Relaxed structures from a DFT study of interstitial H in amorphous In-Zn oxide (In:Zn = 1:1)

They can include metastable forms and reference structures, such as a clean host or a free molecule. Learned potentials proposed many of the starting structures, and made any amorphous part.

A periodic cell (In36O90Zn36), relaxed in r2SCAN:
162
Lattice="12.7836 0 0 0 12.7836 0 0 0 12.7836" pbc="T T T"
O 8.312 5.305 0.189
O 5.34 7.07 0.21
Zn 6.083 2.508 0.446
Zn 8.692 0.846 0.466
O 2.398 3.617 0.468
In 10.505 5.58 0.468
In 7.661 7.276 0.475
O 9.769 7.676 0.536
In 4.399 12.286 0.516
O 10.752 1.024 0.631
Zn 1.031 2.215 0.621
Zn 5.438 9.248 0.616
Zn 1.541 10.316 0.818
O 7.956 2.661 1.01
O 2.324 6.663 1.008
O 10.661 10.522 1.194
Zn 10.8 2.812 1.408
In 11.552 8.543 1.354
O 5.512 4.147 1.482
In 8.495 10.593 1.466
O 7.164 9.036 1.559
In 11.913 12.38 1.647
O 12.636 3.453 1.734
O 12.056 6.411 1.698
In 1.181 5.103 1.756
O 4.149 8.732 1.94
O 2.823 11.344 1.863
O 3.881 1.107 1.967
O 8.496 12.59 2.029
O 0.776 0.895 2.085
O 5.689 11.578 2.116
In 3.839 3.156 2.249
In 7.786 4.444 2.163
Zn 5.129 6.885 2.222
O 10.015 4.394 2.272
O 0.638 9.275 2.251
O 7.091 6.522 2.529
In 2.321 7.907 2.765
In 2.405 0.182 3.216
O 2.179 3.837 3.202
In 4.319 10.385 3.234
In 5.74 0.515 3.324
Zn 7.231 8.284 3.522
O 11.066 8.49 3.561
O 11.493 11.754 3.586
In 0.421 2.588 3.669
O 1.096 6.444 3.713
O 8.62 10.19 3.736
O 5.344 2.481 3.817
O 3.995 6.682 3.754
Zn 12.347 10.012 3.813
In 9.393 12.249 3.817
O 11.1 1.919 3.878
In 11.775 6.568 3.93
O 8.151 3.986 4.186
In 10.237 3.786 4.38
O 2.93 9.191 4.434
O 5.757 9.297 4.419
O 4.092 12.253 4.379
O 7.291 12.66 4.597
Zn 4.211 5.044 4.695
O 1.405 1.13 4.822
Zn 9.705 8.937 4.852
Zn 6.996 10.709 4.875
O 12.497 4.202 4.991
O 10.132 5.832 5.042
Zn 6.598 3.21 5.066
Zn 8.066 5.792 5.222
Zn 4.443 8.027 5.227
O 6.018 5.129 5.291
O 8.076 7.819 5.35
In 1.284 5.567 5.64
Zn 11.055 1.167 5.684
O 12.782 10.072 5.721
Zn 1.957 10.167 5.697
O 2.884 4.309 5.755
O 9.782 12.461 5.815
O 12.443 6.916 6.093
Zn 4.12 12.638 6.278
O 10.361 2.913 6.424
Zn 11.258 11.185 6.369
In 7.847 0.116 6.705
O 7.197 2.243 6.656
O 2.38 11.767 6.658
O 10.202 9.538 6.778
O 7.422 10.749 6.765
In 1.334 0.815 6.941
Zn 10.607 6.327 6.911
Zn 12.063 3.688 6.963
O 4.655 7.267 6.994
Zn 0.2 8.541 6.989
O 12.077 0.142 7.062
O 8.069 5.04 7.154
O 5.769 12.748 7.228
In 5.944 5.61 7.303
In 8.089 8.854 7.267
O 3.456 1.485 7.39
O 2.104 9.004 7.467
O 0.843 2.812 7.614
Zn 5.529 1.904 7.662
In 2.818 3.606 7.697
In 8.77 3.086 7.79
O 1.972 5.797 7.806
O 4.922 3.905 7.95
O 11.506 5.115 8.216
O 9.35 7.313 8.152
O 9.118 0.977 8.279
Zn 2.34 10.801 8.313
Zn 6.033 11.112 8.363
In 3.171 7.508 8.469
Zn 11.121 0.725 8.627
Zn 10.599 8.8 8.64
O 12.404 8.149 8.885
O 6.796 9.238 8.912
Zn 8.354 5.867 9.006
O 4.129 11.374 9.064
O 1.463 0.561 9.201
In 0.373 6.085 9.163
O 6.391 5.934 9.342
In 3.563 0.758 9.563
O 5.447 1.707 9.664
O 11.462 2.297 9.672
Zn 0.725 2.45 9.72
O 8.949 4.103 9.698
O 2.95 2.994 9.839
O 7.273 11.913 9.803
Zn 8.999 0.082 10.049
In 4.999 3.858 10.031
Zn 6.111 7.713 10.034
O 1.42 10.636 9.994
In 11.072 4.288 10.245
O 4.23 8.27 10.194
O 9.833 9.549 10.247
O 1.805 7.165 10.288
O 0.51 4.397 10.433
O 10.939 12.478 10.482
In 0.671 8.863 10.713
In 7.706 10.076 10.745
In 3.681 10.337 10.845
Zn 6.555 0.631 10.863
In 1.03 12.444 11.094
O 10.9 6.163 11.175
O 3.866 5.287 11.252
Zn 10.117 7.898 11.308
O 7.574 8.068 11.329
O 8.417 1.39 11.376
Zn 2.239 4.124 11.386
Zn 11.268 1.509 11.547
O 3.142 12.435 11.517
O 6.288 3.764 11.612
O 0.492 1.599 11.675
In 8.389 3.505 11.736
In 10.799 10.812 11.812
In 3.26 7.234 11.974
O 11.878 8.913 12.001
O 5.345 10.562 12.074
O 10.514 3.563 12.217
O 2.363 9.228 12.171
O 8.692 11.177 12.226
O 5.789 0.811 12.58
Zn 5.321 5.168 12.605
O 0.116 11.479 12.719

A periodic cell (HIn36O90Zn36, charge +1), relaxed in r2SCAN:
163
Lattice="12.7836 0 0 0 12.7836 0 0 0 12.7836" pbc="T T T"
O 8.177 5.311 0.191
O 5.339 7.102 0.176
In 10.362 5.622 0.33
O 2.211 3.635 0.351
Zn 8.691 0.835 0.484
Zn 0.859 2.189 0.549
Zn 6.075 2.51 0.503
In 7.579 7.303 0.48
O 10.754 1.077 0.599
O 9.697 7.71 0.55
In 4.364 12.292 0.573
Zn 5.377 9.201 0.667
O 12.204 6.434 0.817
Zn 1.499 10.393 0.756
O 7.955 2.671 1.043
O 2.572 6.559 1.045
O 10.723 10.45 1.182
Zn 10.714 2.882 1.347
In 11.589 8.439 1.279
O 5.385 4.164 1.479
In 0.99 5.198 1.489
In 8.583 10.494 1.458
O 7.125 9.038 1.6
In 11.841 12.376 1.632
O 12.564 3.451 1.668
In 3.582 3.258 1.94
O 2.786 11.343 1.903
O 8.604 12.507 1.975
O 0.737 0.901 2.082
O 3.856 1.214 2.052
O 4.179 8.632 2.075
In 7.78 4.476 2.162
O 10.013 4.507 2.228
Zn 4.896 6.726 2.233
O 0.597 9.313 2.169
O 5.615 11.675 2.235
O 6.891 6.471 2.553
In 2.226 7.996 2.633
O 2.073 3.975 3.142
In 2.365 0.21 3.234
O 0.851 6.513 3.275
In 4.299 10.385 3.296
In 5.619 0.638 3.44
Zn 7.1 8.23 3.519
In 0.318 2.589 3.562
O 11.11 8.365 3.56
O 11.5 11.75 3.586
O 8.633 10.212 3.72
Zn 12.298 9.986 3.764
In 9.372 12.268 3.818
O 11.056 1.942 3.871
O 5.343 2.667 4.003
O 3.8 6.327 4
O 8.212 4.014 4.159
In 10.294 3.869 4.342
O 2.902 9.091 4.416
O 4.016 12.284 4.43
Zn 4.641 4.554 4.458
In 11.913 6.675 4.482
O 5.708 9.277 4.47
O 7.258 12.719 4.583
O 1.54 1.382 4.815
O 12.574 4.308 4.846
In 1.81 5.449 4.843
Zn 9.675 8.91 4.785
Zn 6.984 10.724 4.81
H 2.746 3.069 5.212
Zn 6.814 3.172 5.187
Zn 8.044 5.817 5.168
O 10.18 5.852 5.228
O 8.054 7.808 5.29
Zn 4.426 7.894 5.256
O 6.155 5.123 5.428
O 3.065 3.902 5.623
Zn 11.01 1.202 5.71
O 0.014 9.966 5.68
Zn 1.988 10.146 5.677
O 9.785 12.454 5.804
O 0.527 6.75 6.036
Zn 11.27 11.132 6.317
Zn 4.094 12.626 6.34
O 10.445 2.973 6.401
O 2.327 11.771 6.636
In 7.858 0.074 6.717
O 10.171 9.492 6.695
O 7.39 10.745 6.711
O 7.269 2.2 6.753
Zn 12.187 3.852 6.789
In 1.326 0.852 6.929
Zn 0.416 8.464 6.944
O 12.097 0.12 7.001
O 8.239 5.006 7.136
O 4.884 7.302 7.055
Zn 9.975 5.984 7.203
In 8.023 8.857 7.225
O 5.766 12.743 7.239
O 3.457 1.488 7.418
In 6.14 5.607 7.441
O 2.266 9.015 7.478
O 0.873 2.879 7.572
Zn 5.56 1.884 7.718
In 8.874 3.045 7.831
In 2.88 3.607 7.769
O 2.38 5.662 7.896
O 5.01 3.897 7.988
O 11.511 5.167 8.131
O 9.181 0.919 8.259
O 9.143 7.383 8.291
Zn 2.339 10.81 8.311
Zn 5.992 11.13 8.39
In 3.332 7.494 8.461
Zn 10.613 8.725 8.524
Zn 11.173 0.687 8.603
O 12.433 8.081 8.741
In 0.544 6.043 8.832
O 6.755 9.297 8.91
O 4.096 11.403 9.108
O 1.423 0.572 9.159
O 6.494 5.949 9.484
In 3.525 0.755 9.611
O 11.42 2.322 9.615
O 5.426 1.673 9.708
Zn 0.669 2.468 9.655
O 8.919 4.014 9.701
Zn 8.466 6.039 9.672
O 7.268 11.938 9.813
O 2.936 2.959 9.874
Zn 9.005 0.104 10.036
Zn 6.115 7.769 10.04
O 1.387 10.615 9.982
In 4.996 3.807 10.068
In 11.067 4.343 10.15
O 9.889 9.623 10.113
O 1.816 7.142 10.203
O 4.247 8.303 10.24
O 0.457 4.487 10.313
O 10.966 12.5 10.465
In 0.643 8.793 10.62
In 7.816 10.079 10.635
Zn 6.528 0.596 10.919
O 10.149 6.147 10.88
In 3.607 10.354 10.885
In 0.958 12.449 11.031
O 3.867 5.261 11.246
Zn 2.179 4.196 11.266
Zn 10.015 8.013 11.293
O 7.651 8.075 11.298
O 8.403 1.355 11.41
Zn 11.221 1.535 11.49
O 0.44 1.621 11.587
O 3.059 12.454 11.552
In 8.37 3.469 11.715
O 6.275 3.726 11.654
In 10.834 10.81 11.771
In 3.25 7.222 11.918
O 11.828 8.887 11.888
O 10.497 3.634 12.157
O 2.287 9.187 12.179
O 5.174 10.582 12.221
O 8.732 11.091 12.213
O 5.727 0.83 12.617
Zn 5.377 5.209 12.564
O 0.075 11.521 12.691

A periodic cell (HIn36O90Zn36, charge +1), relaxed in HSE06:
163
Lattice="12.7836 0 0 0 12.7836 0 0 0 12.7836" pbc="T T T"
O 8.175 5.32 0.188
O 5.336 7.104 0.179
O 2.19 3.643 0.35
In 10.354 5.626 0.315
Zn 8.699 0.869 0.519
Zn 6.082 2.532 0.51
In 7.583 7.308 0.463
O 9.702 7.706 0.534
O 10.758 1.087 0.609
Zn 0.848 2.185 0.555
In 4.349 12.302 0.592
Zn 5.383 9.199 0.675
O 12.187 6.428 0.809
Zn 1.496 10.396 0.754
O 2.542 6.574 1.018
O 7.953 2.698 1.055
O 10.737 10.431 1.171
Zn 10.733 2.903 1.345
In 11.596 8.428 1.264
In 8.611 10.476 1.429
O 5.342 4.166 1.474
In 0.98 5.207 1.472
O 7.145 9.041 1.577
In 11.829 12.378 1.63
O 12.577 3.461 1.676
In 3.556 3.257 1.914
O 2.77 11.358 1.914
O 8.636 12.473 1.965
O 0.721 0.897 2.094
O 3.833 1.228 2.069
O 4.172 8.63 2.08
In 7.819 4.504 2.162
O 10.022 4.527 2.225
Zn 4.915 6.729 2.238
O 0.6 9.297 2.153
O 5.579 11.694 2.257
O 6.91 6.478 2.543
In 2.227 7.994 2.617
O 2.079 3.969 3.139
In 2.356 0.223 3.236
O 0.858 6.507 3.246
In 4.282 10.385 3.293
In 5.589 0.631 3.47
Zn 7.122 8.254 3.507
In 0.324 2.599 3.564
O 11.122 8.348 3.555
O 11.473 11.735 3.564
Zn 12.299 9.977 3.75
O 8.62 10.178 3.71
In 9.345 12.215 3.818
O 11.074 1.985 3.873
O 5.363 2.647 4.02
O 3.809 6.308 3.993
O 8.229 4.038 4.156
In 10.305 3.888 4.345
O 2.895 9.096 4.404
O 3.99 12.28 4.437
Zn 4.646 4.533 4.479
In 11.937 6.67 4.468
O 5.699 9.276 4.454
O 7.247 12.706 4.577
O 1.53 1.383 4.813
O 12.588 4.316 4.841
In 1.82 5.445 4.799
Zn 9.685 8.891 4.781
Zn 6.972 10.714 4.821
H 2.731 3.082 5.233
Zn 6.841 3.171 5.18
Zn 8.043 5.819 5.192
O 10.209 5.859 5.222
Zn 4.419 7.89 5.249
O 8.058 7.81 5.299
O 6.158 5.105 5.453
O 3.048 3.914 5.636
Zn 10.996 1.214 5.693
O 0.022 9.96 5.667
Zn 1.99 10.148 5.684
O 9.777 12.47 5.78
O 0.571 6.756 5.982
Zn 11.285 11.146 6.305
O 10.447 2.985 6.405
Zn 4.081 12.631 6.35
In 7.854 0.077 6.7
O 10.184 9.505 6.687
O 7.417 10.752 6.708
O 2.316 11.777 6.652
O 7.267 2.197 6.761
Zn 12.199 3.859 6.788
In 1.32 0.853 6.93
Zn 0.443 8.442 6.931
O 12.091 0.136 6.993
O 8.245 5.007 7.149
O 4.849 7.266 7.052
Zn 9.995 5.973 7.196
In 8.056 8.871 7.218
O 5.769 12.735 7.234
O 3.452 1.492 7.427
In 6.123 5.594 7.452
O 2.277 9.012 7.485
O 0.881 2.871 7.574
Zn 5.559 1.874 7.734
In 8.873 3.042 7.822
In 2.873 3.61 7.78
O 4.996 3.898 8.027
O 2.361 5.655 7.957
O 11.532 5.168 8.143
O 9.168 0.917 8.253
O 9.171 7.392 8.266
Zn 2.343 10.804 8.321
Zn 6.006 11.141 8.407
In 3.323 7.485 8.463
Zn 10.641 8.722 8.507
Zn 11.157 0.683 8.603
O 12.46 8.071 8.736
In 0.54 6.04 8.885
O 6.79 9.306 8.893
O 4.093 11.398 9.125
O 1.422 0.563 9.164
O 6.52 5.988 9.454
In 3.51 0.743 9.604
O 11.421 2.316 9.623
Zn 8.479 6.028 9.628
O 5.399 1.65 9.722
Zn 0.664 2.459 9.658
O 8.926 3.994 9.694
O 7.261 11.928 9.849
O 2.919 2.95 9.877
Zn 8.982 0.127 10.045
Zn 6.119 7.791 10.024
O 1.378 10.62 9.99
In 4.962 3.763 10.094
O 9.919 9.606 10.106
In 11.059 4.328 10.15
O 1.809 7.145 10.233
O 4.238 8.303 10.23
O 0.436 4.484 10.336
O 10.939 12.493 10.465
In 0.657 8.802 10.621
In 7.866 10.069 10.607
O 10.151 6.136 10.866
In 3.608 10.36 10.897
Zn 6.508 0.587 10.955
In 0.975 12.448 11.041
O 3.866 5.256 11.242
Zn 2.173 4.2 11.266
Zn 10.042 8.001 11.289
O 7.63 8.104 11.305
O 8.38 1.363 11.433
Zn 11.226 1.508 11.489
O 0.438 1.603 11.594
O 6.278 3.736 11.639
O 3.056 12.459 11.551
In 8.366 3.474 11.71
In 10.848 10.804 11.764
In 3.252 7.225 11.913
O 11.847 8.893 11.881
O 10.478 3.646 12.158
O 2.295 9.195 12.171
O 8.762 11.056 12.197
O 5.124 10.597 12.262
O 5.688 0.855 12.639
Zn 5.369 5.209 12.562
O 0.066 11.533 12.689

A periodic cell (HIn36O90Zn36, charge +1), relaxed in r2SCAN:
163
Lattice="12.7836 0 0 0 12.7836 0 0 0 12.7836" pbc="T T T"
O 8.168 5.298 0.18
O 5.357 7.068 0.203
In 10.352 5.601 0.345
Zn 8.684 0.784 0.439
O 2.212 3.629 0.352
Zn 0.856 2.198 0.512
Zn 6.068 2.473 0.517
In 7.598 7.301 0.491
In 4.36 12.288 0.511
O 10.749 1.027 0.569
O 9.707 7.699 0.554
Zn 5.429 9.288 0.645
Zn 1.533 10.332 0.771
O 12.173 6.409 0.89
O 7.963 2.645 1.034
O 2.5 6.544 1.045
O 10.735 10.444 1.164
Zn 10.666 2.837 1.326
In 11.605 8.433 1.275
O 5.417 4.085 1.534
In 0.954 5.162 1.523
In 8.601 10.512 1.471
O 7.144 9.051 1.597
In 11.892 12.347 1.578
O 12.518 3.4 1.651
O 2.799 11.391 1.841
O 4.131 8.725 1.949
O 0.77 0.882 2.012
In 3.556 3.304 1.976
O 8.545 12.529 1.982
O 3.948 1.254 2.092
O 5.626 11.605 2.136
In 7.775 4.463 2.151
O 9.992 4.469 2.234
Zn 5.012 6.862 2.209
O 0.64 9.254 2.187
O 6.986 6.495 2.56
In 2.283 7.898 2.714
O 1.982 3.907 3.13
In 2.394 0.213 3.198
In 4.281 10.386 3.24
In 5.691 0.498 3.38
O 0.85 6.437 3.371
In 0.25 2.461 3.523
Zn 7.146 8.262 3.526
O 11.091 8.401 3.545
O 11.548 11.748 3.538
Zn 12.332 9.99 3.741
O 8.679 10.253 3.708
O 3.901 6.676 3.827
In 9.452 12.351 3.778
O 10.945 1.833 3.85
O 8.17 3.977 4.149
O 5.31 2.448 4.257
In 10.258 3.807 4.336
O 2.899 9.182 4.41
O 5.734 9.337 4.431
O 4.05 12.269 4.396
In 11.862 6.73 4.471
O 7.31 12.721 4.565
O 1.386 1.184 4.763
H 4.49 2.444 4.779
Zn 9.69 8.975 4.803
Zn 7.049 10.731 4.806
O 12.471 4.122 4.853
In 1.563 5.183 4.932
Zn 4.483 5.244 4.902
Zn 8.097 5.85 5.139
O 10.17 5.813 5.207
Zn 6.796 3.266 5.275
O 8.08 7.841 5.296
Zn 4.421 8.098 5.303
O 6.228 5.17 5.455
O 3.155 4.155 5.645
Zn 11.015 1.168 5.738
O 12.779 9.918 5.676
Zn 1.937 10.185 5.664
O 9.802 12.409 5.791
O 0.382 6.645 6.101
Zn 11.282 11.113 6.339
Zn 4.12 12.594 6.318
O 10.41 2.927 6.4
O 2.352 11.77 6.636
In 7.881 0.069 6.706
O 10.185 9.484 6.724
O 7.409 10.739 6.712
O 7.278 2.194 6.772
In 1.343 0.851 6.892
Zn 12.131 3.777 6.851
Zn 0.428 8.4 6.939
O 12.113 0.091 7.009
O 4.846 7.242 7.007
O 8.267 4.982 7.132
Zn 9.995 5.962 7.202
O 5.785 12.733 7.219
In 8.058 8.864 7.252
O 3.488 1.495 7.358
O 2.272 8.975 7.449
O 0.896 2.874 7.539
In 6.212 5.623 7.499
Zn 5.576 1.87 7.724
In 2.921 3.628 7.663
In 8.876 3.022 7.861
O 5.063 3.909 8.003
O 2.353 5.653 7.998
O 9.202 0.895 8.249
O 11.491 5.126 8.164
O 9.165 7.363 8.294
Zn 2.351 10.773 8.286
Zn 6.008 11.12 8.372
In 3.322 7.458 8.471
Zn 11.198 0.655 8.609
Zn 10.628 8.708 8.554
O 12.444 8.071 8.757
In 0.517 6.028 8.882
O 6.761 9.29 8.914
O 1.431 0.561 9.129
O 4.105 11.386 9.071
O 6.537 5.975 9.519
In 3.518 0.748 9.561
O 11.436 2.306 9.596
Zn 0.702 2.47 9.628
O 5.412 1.655 9.703
O 8.914 4.004 9.717
Zn 8.501 6.042 9.703
O 2.921 2.965 9.822
O 7.278 11.933 9.792
Zn 9.018 0.083 10.024
O 1.396 10.601 9.953
In 4.96 3.783 10.079
Zn 6.119 7.78 10.068
O 9.871 9.613 10.127
In 11.06 4.312 10.175
O 4.244 8.271 10.234
O 0.438 4.463 10.348
O 1.799 7.121 10.26
O 10.981 12.477 10.452
In 0.656 8.793 10.632
In 7.787 10.095 10.668
In 3.628 10.335 10.848
Zn 6.532 0.584 10.896
O 10.165 6.138 10.897
In 0.974 12.428 11.008
Zn 2.18 4.197 11.258
O 3.873 5.246 11.278
Zn 10.012 8.006 11.308
O 7.647 8.095 11.323
O 8.404 1.344 11.379
Zn 11.234 1.511 11.473
O 3.077 12.445 11.511
O 0.45 1.596 11.559
In 8.348 3.451 11.718
O 6.248 3.697 11.664
In 10.837 10.793 11.759
O 11.832 8.866 11.889
In 3.241 7.21 11.953
O 5.249 10.594 12.117
O 10.479 3.612 12.163
O 2.317 9.196 12.156
O 8.739 11.124 12.22
O 5.762 0.799 12.607
Zn 5.373 5.171 12.608
O 0.107 11.469 12.66

A periodic cell (HIn36O90Zn36, charge +1), relaxed in HSE06:
163
Lattice="12.7836 0 0 0 12.7836 0 0 0 12.7836" pbc="T T T"
O 8.169 5.306 0.179
O 5.352 7.075 0.197
In 10.348 5.602 0.337
O 2.2 3.635 0.355
Zn 8.696 0.828 0.478
Zn 0.853 2.194 0.519
Zn 6.071 2.498 0.512
In 7.602 7.304 0.474
O 9.714 7.694 0.539
In 4.34 12.292 0.524
O 10.755 1.04 0.576
Zn 5.429 9.274 0.643
Zn 1.529 10.33 0.769
O 12.162 6.402 0.886
O 7.954 2.67 1.044
O 2.484 6.552 1.03
O 10.75 10.422 1.156
Zn 10.691 2.859 1.327
In 11.616 8.421 1.265
In 8.629 10.487 1.432
O 5.38 4.094 1.52
In 0.951 5.169 1.516
O 7.16 9.055 1.568
In 11.875 12.353 1.58
O 12.534 3.414 1.657
O 2.782 11.406 1.847
O 0.751 0.878 2.024
In 3.54 3.306 1.961
O 4.124 8.726 1.955
O 8.588 12.485 1.965
O 3.92 1.27 2.125
In 7.802 4.487 2.15
O 9.998 4.487 2.231
Zn 5.021 6.864 2.212
O 0.643 9.236 2.177
O 5.592 11.628 2.154
O 6.996 6.508 2.545
In 2.289 7.89 2.709
O 1.988 3.902 3.13
In 2.381 0.223 3.2
In 4.264 10.388 3.23
In 5.65 0.485 3.413
O 0.856 6.429 3.352
In 0.259 2.473 3.525
Zn 7.168 8.289 3.51
O 11.101 8.384 3.543
O 11.514 11.733 3.52
Zn 12.331 9.981 3.727
O 8.656 10.208 3.696
O 10.974 1.884 3.842
O 3.899 6.68 3.825
In 9.413 12.273 3.781
O 8.185 4.003 4.144
O 5.343 2.422 4.272
In 10.268 3.824 4.337
O 2.889 9.198 4.399
O 5.724 9.341 4.413
O 4.019 12.258 4.406
In 11.88 6.723 4.456
O 7.295 12.703 4.556
O 1.374 1.181 4.764
H 4.51 2.471 4.759
Zn 9.698 8.953 4.799
Zn 7.032 10.72 4.821
O 12.484 4.128 4.857
In 1.565 5.175 4.906
Zn 4.481 5.308 4.978
O 10.193 5.819 5.2
Zn 8.101 5.853 5.163
Zn 6.819 3.269 5.27
O 8.08 7.844 5.305
Zn 4.411 8.116 5.29
O 6.234 5.157 5.486
Zn 11.004 1.177 5.705
O 3.147 4.191 5.67
O 0.004 9.919 5.664
Zn 1.938 10.197 5.67
O 9.79 12.426 5.769
O 0.405 6.652 6.058
Zn 11.295 11.128 6.327
Zn 4.105 12.603 6.329
O 10.411 2.934 6.402
In 7.875 0.074 6.691
O 10.197 9.498 6.714
O 7.437 10.746 6.713
O 2.338 11.777 6.656
O 7.275 2.194 6.781
In 1.332 0.852 6.894
Zn 12.14 3.778 6.852
Zn 0.453 8.383 6.926
O 12.101 0.107 6.999
O 4.803 7.188 6.978
O 8.279 4.979 7.146
Zn 10.018 5.948 7.195
In 8.089 8.874 7.243
O 5.788 12.724 7.213
O 3.482 1.499 7.369
O 0.903 2.863 7.542
In 6.211 5.602 7.517
O 2.286 8.972 7.454
Zn 5.573 1.86 7.739
In 2.913 3.63 7.67
In 8.879 3.016 7.853
O 5.05 3.911 8.042
O 2.339 5.646 8.044
O 9.184 0.891 8.248
O 11.512 5.124 8.176
O 9.196 7.372 8.266
Zn 2.354 10.767 8.297
Zn 6.021 11.132 8.391
In 3.318 7.445 8.462
Zn 10.66 8.701 8.53
Zn 11.178 0.653 8.607
O 12.473 8.06 8.753
In 0.516 6.022 8.927
O 6.796 9.294 8.894
O 1.429 0.549 9.134
O 4.102 11.379 9.086
O 6.571 6.021 9.489
In 3.502 0.734 9.558
O 11.436 2.299 9.605
Zn 0.698 2.459 9.632
O 5.386 1.63 9.714
O 8.924 3.986 9.711
Zn 8.522 6.038 9.669
O 2.905 2.954 9.827
O 7.273 11.919 9.828
Zn 8.996 0.106 10.038
O 1.388 10.601 9.963
In 4.924 3.735 10.102
Zn 6.119 7.804 10.059
O 9.914 9.59 10.119
In 11.056 4.296 10.177
O 4.23 8.27 10.213
O 1.788 7.116 10.29
O 0.421 4.458 10.366
O 10.954 12.469 10.451
In 0.671 8.794 10.631
In 7.857 10.077 10.625
Zn 6.509 0.569 10.93
O 10.17 6.127 10.886
In 3.622 10.338 10.857
In 0.989 12.426 11.019
Zn 2.172 4.198 11.262
O 3.87 5.24 11.271
Zn 10.056 7.993 11.309
O 7.625 8.123 11.331
O 8.375 1.35 11.405
Zn 11.244 1.484 11.471
O 3.069 12.448 11.508
O 0.451 1.58 11.567
O 6.255 3.711 11.642
In 8.345 3.456 11.713
In 10.859 10.787 11.755
In 3.237 7.207 11.948
O 11.857 8.87 11.888
O 2.321 9.195 12.148
O 10.461 3.625 12.165
O 5.184 10.611 12.161
O 8.775 11.082 12.196
O 5.698 0.831 12.617
Zn 5.367 5.175 12.599
O 0.095 11.483 12.661
